## tetragonal BaGa6 (No. 123)
HSEsol results
N(E) within ~0.2 eV of EF: 0.321 states/eV per atom

## hexagonal MgIrP (No. 187)
HSE06 results
N(E) within ~0.2 eV of EF: 0.376 states/eV per atom

## D019 WCo3 (P63/mmc), -2% biaxial strain in the (0001) plane
LDA results
N(E) within ~0.2 eV of EF: 1.008 states/eV per atom
spin polarization near the Fermi level: -0.83 %
largest local spin magnetic moment μ_spin: 0.142 μB

## tetragonal Sr4PtAu (No. 123)
PBEsol results
N(E) within ~0.2 eV of EF: 0.600 states/eV per atom
Hill shear modulus: 9.45 GPa
VRH Young's modulus: 25.76 GPa
elastic tensor component C11: 44.74 GPa
elastic tensor component C12: 37.20 GPa
elastic tensor component C13: 13.04 GPa

## cubic Cu6Al2B (No. 225)
PBEsol results
N(E) within ~0.2 eV of EF: 0.312 states/eV per atom

## hexagonal SrMg2Ag3 (No. 191)
r2SCAN results
N(E) within ~0.2 eV of EF: 0.368 states/eV per atom
Drude plasma energy ħω_p averaged over directions: 6.400 eV
unscreened plasma energy in the basal plane: 5.423 eV
Drude plasma energy ħω_p along the c axis: 8.002 eV
direction-averaged ρλ: 11.75 10⁻¹⁶ Ω m²
in-plane ρ0 × λ (⊥ c): 15.79 10⁻¹⁶ Ω m²

## tetragonal Mg2Y3Hf (No. 123)
optB86b-vdW results
N(E) within ~0.2 eV of EF: 1.070 states/eV per atom

## orthorhombic VNb2TaC4 (No. 25)
r2SCAN results
N(E) within ~0.2 eV of EF: 0.414 states/eV per atom

## orthorhombic Sc2HfTe4 (No. 65), (001)-plane biaxial strain: -1%
r2SCAN results
N(E) within ~0.2 eV of EF: 0.584 states/eV per atom
strain energy per atom: 1.982 meV per atom
direction-averaged in-plane stress σip (positive for tension): -1.147 GPa

## orthorhombic TiMo2Pt (No. 40)
optB88-vdW results
N(E) within ~0.2 eV of EF: 1.022 states/eV per atom

## cubic Hf2RuPd (No. 225)
PBEsol results
N(E) within ~0.2 eV of EF: 0.733 states/eV per atom
mean Fermi velocity ⟨vF⟩: 4.839 10⁵ m/s
Hill shear modulus: 39.20 GPa
VRH Young's modulus: 110.0 GPa
elastic tensor component C11: 210.1 GPa
elastic tensor component C12: 176.1 GPa

## trigonal AgCu3Pt2 (No. 156)
PBEsol results
N(E) within ~0.2 eV of EF: 0.360 states/eV per atom
Hill shear modulus: 71.30 GPa
VRH Young's modulus: 190.8 GPa
elastic tensor component C11: 344.9 GPa
elastic tensor component C12: 147.3 GPa
elastic tensor component C13: 121.3 GPa

## hexagonal La2PdCuGe2 (No. 187), uniaxially strained by +1.6% along [1-100]
r2SCAN+SOC results
N(E) within ~0.2 eV of EF: 0.536 states/eV per atom
strain energy per atom: 2.032 meV per atom
uniaxial stress (tension positive): 1.730 GPa

## tetragonal SrAg2Sn2 (No. 139)
HSE06 results
N(E) within ~0.2 eV of EF: 0.308 states/eV per atom

## orthorhombic Ta4CN3 (No. 35)
SCAN+rVV10 results
N(E) within ~0.2 eV of EF: 0.400 states/eV per atom

## cubic TiPdNiSn (No. 216)
BLYP results
N(E) within ~0.2 eV of EF: 0.650 states/eV per atom
mean Fermi velocity ⟨vF⟩: 3.286 10⁵ m/s

## cubic RuRhZnSn (No. 216)
WC results
N(E) within ~0.2 eV of EF: 0.308 states/eV per atom
mean Fermi velocity ⟨vF⟩: 7.334 10⁵ m/s

## trigonal NbWSSe3 (No. 156), (0001)-plane biaxial strain: -0.8%
HSE06+D3(BJ) results
N(E) within ~0.2 eV of EF: 0.368 states/eV per atom
strain energy per atom: 2.022 meV per atom
direction-averaged in-plane stress σip (positive for tension): -2.092 GPa

## cubic Lu4NO3 (No. 221)
TPSS results
remark: doubtful: the cell may not be fully relaxed
N(E) within ~0.2 eV of EF: 0.257 states/eV per atom

## trigonal HfZrSe3Te (No. 156), uniaxially strained by -1.5% along [1-100]
HSE06+D3(BJ) results
N(E) within ~0.2 eV of EF: 0.130 states/eV per atom
strain energy per atom: 1.897 meV per atom
uniaxial stress (tension positive): -1.675 GPa

## hexagonal dimolybdenum nitride (No. 194)
PBEsol results
N(E) within ~0.2 eV of EF: 0.811 states/eV per atom
Drude plasma energy ħω_p averaged over directions: 5.485 eV
unscreened plasma energy in the basal plane: 5.260 eV
Drude plasma energy ħω_p along the c axis: 5.911 eV
direction-averaged ρλ: 6.873 10⁻¹⁶ Ω m²
in-plane ρ0 × λ (⊥ c): 7.660 10⁻¹⁶ Ω m²

## Zr2TaNbGe2 (Immm), +3% biaxial strain in the (001) plane
LDA results
N(E) within ~0.2 eV of EF: 0.509 states/eV per atom
strain energy per atom: 33.96 meV per atom
direction-averaged in-plane stress σip (positive for tension): 9.237 GPa

## cubic TaIrCo4 (No. 216)
PBEsol results
N(E) within ~0.2 eV of EF: 1.627 states/eV per atom
spin polarization near the Fermi level: -57.39 %
Hill shear modulus: 113.0 GPa
VRH Young's modulus: 295.1 GPa
elastic tensor component C11: 402.9 GPa
elastic tensor component C12: 179.0 GPa

## tetragonal Zr4NiGa (No. 97)
r2SCAN+rVV10 results
N(E) within ~0.2 eV of EF: 1.044 states/eV per atom